Computed values

| crystal | symmetry | theory | remark | result |
|---|---|---|---|---|
| Zn4SO3 | P-43m | DFT (PBEsol) | doubtful: it includes the strain energy of another functional's geometry | ΔH$_{mix}$ relative to ZnO (F$\bar{4}$3m) and ZnS (F$\bar{4}$3m) 76.56 meV per atom |
| tetragonal Zn$_2$SO | P$\bar{4}$m2 | BLYP | - | ΔH$_{mix}$ relative to ZnO (F$\bar{4}$3m) and ZnS (F$\bar{4}$3m) 117.1 meV per atom; Poisson's ratio (Hill) 0.330; polycrystalline longitudinal elastic wave velocity v$_l$ 5.346 km s⁻¹; isotropic aggregate V$_S$ 2.691 km s⁻¹; elastic Debye temperature θ$_D$ 351.1 K |
| cubic Zn$_4$S$_3$O | P$\bar{4}$3m | BLYP | - | ΔH$_{mix}$ relative to ZnO (F$\bar{4}$3m) and ZnS (F$\bar{4}$3m) 79.44 meV per atom; Poisson's ratio (Hill) 0.299; polycrystalline longitudinal elastic wave velocity v$_l$ 5.496 km s⁻¹; isotropic aggregate V$_S$ 2.945 km s⁻¹; elastic Debye temperature θ$_D$ 366.4 K |